First-principles data

SevenNet-l3i5 (machine-learned potential) run on Ti4Nb3N7 [C2/m], neutral N vacancy (site 1 of 4), 42-atom cell, from the pure elements finished: defect formation energy = 1.78 eV
SevenNet-0 (machine-learned potential) run on NbAuAl2 [P4/mmm], neutral Al vacancy, 32-atom cell, from the pure elements finished: defect formation energy = 1.93 eV
PET-MAD-S 1.6 (machine-learned potential) run on Zr₂HfAl₄C₆ [R3̄m], neutral v_C (next to 3 Al and 3 Zr), 52 atoms per supercell, pure elements as reference finished: defect formation energy = 1.12 eV
WC run on MnN₄H₈Cl₂ [C2/m], neutral Mn_Cl, 30 atoms per supercell, pure elements as reference (remark: doubtful: it includes the strain energy of another functional's geometry) finished: defect formation energy = 7.19 eV
SevenNet-l3i5 (machine-learned potential) run on Ba3Ca3As2P4 [P-62m], neutral O interstitial, 36-atom cell, from the pure elements finished: defect formation energy = -2.92 eV
mBEEF run on Ti₃LiO₆ [R3], neutral Li_Ti (site 3 of 3), 40 atoms per supercell, pure elements as reference (remark: doubtful: it includes the strain energy of another functional's geometry) finished: defect formation energy = 0.17 eV
DFT-PBEsol run on Pb₇S₃SeTe₃ [Cm], neutral v_Pb (site 6 of 7), 42 atoms per supercell, pure elements as reference (remark: doubtful) finished: defect formation energy = 2.18 eV
hybrid DFT (HSE06) run on AlRu₆Nb₂Ti₃ [Pmm2], neutral v_Ti (next to 1 Al, 1 Nb, 8 Ru and 4 Ti), 24 atoms per supercell, pure elements as reference (remark: doubtful: it includes the strain energy of another functional's geometry) finished: defect formation energy = 3.92 eV
rev-vdW-DF2 run on Sn₂Ge₂SSe₇ [P3m1], neutral S_Se (site 4 of 7), 36 atoms per supercell, pure elements as reference finished: defect formation energy = -0.30 eV
r2SCAN+rVV10 run on Al₅Co₆Ti [Cmmm], neutral v_Co (next to 6 Al and 2 Ti), 36 atoms per supercell, pure elements as reference (remark: doubtful: it includes the strain energy of another functional's geometry) finished: defect formation energy = 1.03 eV
PET-MAD-S 1.6 (machine-learned potential) run on AlB2-type NbB2 [P6/mmm], neutral H interstitial, 24-atom cell, Nb-rich finished: defect formation energy = 1.88 eV
PET-OMat-S (machine-learned potential) run on RhNiKCl₆ [P312], neutral v_Cl, 27 atoms per supercell, pure elements as reference finished: defect formation energy = 2.31 eV
BEEF-vdW run on La8SiBi5 [I-4], neutral He interstitial, 28-atom cell, from the pure elements (remark: doubtful: it includes the strain energy of another functional's geometry) finished: defect formation energy = 1.06 eV
BEEF-vdW run on TiSiO₄ [F4̄3m], neutral Hᵢ, 24 atoms per supercell, pure elements as reference finished: defect formation energy = 2.32 eV
DFT (r2SCAN) run on Co₂Sc₂Si [C2/m], neutral v_Si, 35 atoms per supercell, pure elements as reference finished: defect formation energy = 3.68 eV
PET-OMat-S (machine-learned potential) run on Ti₄Zr₃HfN₄ [Pm], neutral v_N (next to 5 Ti and 1 Zr), 24 atoms per supercell, pure elements as reference finished: defect formation energy = 4.11 eV
TM run on AlFeSr₂O₆ [P4/mmm], neutral v_Sr, 40 atoms per supercell, pure elements as reference (remark: doubtful: it includes the strain energy of another functional's geometry) finished: defect formation energy = 9.10 eV
hybrid DFT (HSE06) run on Engel's salt (KMgH₉C₂O₁₀), neutral v_O (site 4 of 5), 46 atoms per supercell, pure elements as reference (remark: doubtful: it includes the strain energy of another functional's geometry) finished: defect formation energy = 4.64 eV
PET-OMAD-S (machine-learned potential) run on Nb₂Zr₄HfN₇ [Cm], neutral v_N (site 4 of 7), 42 atoms per supercell, pure elements as reference finished: defect formation energy = 2.15 eV
DFT (LDA) run on ordered Rb₀.₈K₀.₂H [R3̄m], neutral Kᵢ, 40 atoms per supercell, pure elements as reference (remark: doubtful: it includes the strain energy of another functional's geometry) finished: defect formation energy = 1.60 eV
hybrid DFT (HSE06) run on LiNaPo [P4/nmm], neutral Na_Li, 24 atoms per supercell, pure elements as reference (remark: doubtful: it includes the strain energy of another functional's geometry) finished: defect formation energy = 0.50 eV
DFT (r2SCAN) run on Al₂In₂NAs₃ [Amm2], neutral Al_As (site 1 of 2), 32 atoms per supercell, pure elements as reference finished: defect formation energy = 2.21 eV
DFT (r2SCAN) run on Mo3Ni [Pm-3n], neutral Ni vacancy, 32-atom cell, Mo-rich finished: defect formation energy = 3.01 eV
DFT-PBEsol run on Al₃InMg₂O₈ [C2/m], neutral v_Al (6-fold site), 28 atoms per supercell, pure elements as reference finished: defect formation energy = 11.99 eV
r2SCAN+SOC run on NbW5Mo2 [I4/mmm], neutral Nb-on-Mo antisite, 32-atom cell, from the pure elements (remark: doubtful: it includes the strain energy of another functional's geometry) finished: defect formation energy = -0.17 eV
hybrid DFT (HSE06) run on ScY₃La₂Te₆ [P1̄], neutral v_La, 36 atoms per supercell, pure elements as reference (remark: doubtful: it includes the strain energy of another functional's geometry) finished: defect formation energy = 0.98 eV
optB86b-vdW run on TiTaMo2Co12 [P-6m2], neutral Ta-on-Mo antisite, 48-atom cell, from the pure elements (remark: doubtful: it includes the strain energy of another functional's geometry) finished: defect formation energy = -0.62 eV
r2SCAN+rVV10 run on NiCdCs₂F₆ [Fm3̄m], neutral Fᵢ, 30 atoms per supercell, pure elements as reference (remark: not the ground state) finished: defect formation energy = 0.90 eV
DFT-PBEsol run on CaYNi2As2 [P63/mmc], neutral Y vacancy, 36-atom cell, from the pure elements finished: defect formation energy = 4.84 eV
r2SCAN+rVV10 run on NiCoIr₆ [C2/m], neutral v_Ir (next to 3 Co, 8 Ir and 1 Ni), 32 atoms per supercell, pure elements as reference (remark: doubtful: it includes the strain energy of another functional's geometry) finished: defect formation energy = 2.29 eV
r2SCAN+D3(BJ) run on Sc5AlN6 [Pmmm], neutral O interstitial, 48-atom cell, from the pure elements finished: defect formation energy = -0.11 eV
BEEF-vdW run on Sc2TiPt9 [P4/mmm], neutral Pt vacancy (site 3 of 4), 24-atom cell, from the pure elements (remark: doubtful: it includes the strain energy of another functional's geometry) finished: defect formation energy = 1.96 eV